With transition-state theory on optB88-vdW//r2SCAN+rVV10, we obtain for the reaction MoCl5 → MoCl4* + Cl* (opening one of the surface's Si-O bonds) on α-cristobalite SiO2(101) with 4.9 OCH3 per nm² (1.63 nm² cell, gas at 10 Pa) (remark: r2SCAN+rVV10 missed its lab check on sticking probabilities; a lower path may exist; the product can fall back, so it assumes a further step that takes 1 s; with estimated vibrations) a log10 of the net rate per site in s⁻¹, ignoring competing reactions (150 °C) of -27.7, a log10 of the net rate per site in s⁻¹, ignoring competing reactions (250 °C) of -25.1, a log10 of the net rate per site in s⁻¹, ignoring competing reactions (350 °C) of -23.5 and a log10 of the net rate per site in s⁻¹, ignoring competing reactions (450 °C) of -22.4.

With transition-state theory on rev-vdW-DF2//r2SCAN+rVV10, we obtain for the reaction [C2H4S2]H* + Ru(EtCp)2 → [C2H4S2]Ru(EtCp)* + EtCpH (Ru(EtCp)2 = bis(ethylcyclopentadienyl)ruthenium) at a full inhibitor layer of 1,2-ethanedithiol (bound by ethanedithiol → C2H5S2* + ½ H2; 6.1 per nm²), less one molecule per cell, on pristine Cu(111) (1.48 nm² cell, gas at 10 Pa) (remark: not checked against measurements; a higher saddle may lie on the way; an unconfirmed saddle; the product can fall back, so it assumes a further step that takes 1 s; the reference layer relaxed to a lower form; with estimated vibrations) a log10 of the net rate per site in s⁻¹, ignoring competing reactions (150 °C) of -7.2, a log10 of the net rate per site in s⁻¹, ignoring competing reactions (250 °C) of -8.2 and a log10 of the net rate per site in s⁻¹, ignoring competing reactions (350 °C) of -8.3.